When a free-standing (011) film of 7 cation layers cut from non-polar orthorhombic (Pbcn) HfO2 (indexed on a 4.9 × 5.7 × 5.2 Å cell, bare) is calculated with one-shot HSE06 on r²SCAN+rVV10 orbitals and geometries (remark: not checked against measurements), the specific surface energy (mean of both faces) is 1.7 J m-2, the energy difference E − Em (m: bulk monoclinic P21/c phase) is 640.2 meV per cation and the energy of the parent bulk crystal relative to the bulk monoclinic (P21/c) phase is 65.4 meV per cation.

When a free-standing (111) slab of monoclinic (P21/c) Hf0.5Zr0.5O2 with 5 cation layers (alternating Hf/Zr planes, (2×1) surface cell, no adsorbates) is calculated with r²SCAN+rVV10 (remark: not checked against measurements), the specific surface energy (mean of both faces) is 1.6 J m-2, the energy difference E − Em (m: bulk monoclinic P21/c phase) is 502.5 meV per cation and the unsigned vacuum potential jump ΔV_vac between opposite faces is 0.01 eV.

When a free-standing (010) slab of monoclinic (P21/c) ZrO2 with 6 cation layers (O adatoms bound as peroxide, 2 per 27 Å² on each surface) is calculated with r²SCAN on r²SCAN+rVV10 geometries (remark: not checked against measurements), the specific surface energy (mean of both faces, relative to the crystal and free O2 at 0 K) is 1.5 J m-2, the relative energy ΔE taking the bulk m-phase (P21/c) and isolated O2 at 0 K as zero is 404.5 meV per cation, the energy of the peroxide-bearing film minus that of the bare film and the O2 consumed, per added O is 0.053 eV and the unsigned vacuum potential jump ΔV_vac between opposite faces is 0.01 eV.